Computed values

| Crystal | Symmetry | Case | Functional | Remark | Result |
|---|---|---|---|---|---|
| HZO | Pc | nearest-neighbor Al$_\text{Hf}$–C$_\text{O}$ pair, polar orthorhombic phase, Hf and Zr in alternate (001) planes, charge 0, at a 3-fold site of O, C1 symmetry, local vibrational mode: the 2nd highest of 2 | r²SCAN | its lab check passed, but had no case like this; may lie within the host's longitudinal optical band | harmonic wavenumber ν̃ 799 1/cm; harmonic frequency with ¹³C substituted for ¹²C at the defect C atom 792 1/cm |
| monoclinic hafnium oxide | P2$_1$/c | nearest-neighbor C$_\text{O}$–La$_\text{Hf}$ pair, charge +3, at a 3-fold site of O, C1 symmetry, atom: the defect's C, with 2 O and 2 Hf as neighbours | r²SCAN | - | Einstein wavenumber ν̃_E in the stiffest direction with the remaining atoms held fixed 1085 1/cm; ν̃_E (intermediate-stiffness axis, all other atoms fixed) 999 1/cm; Einstein-oscillator wavenumber ν̃_E for one atom vibrating along its axis of smallest force constant in an otherwise rigid lattice 518 1/cm |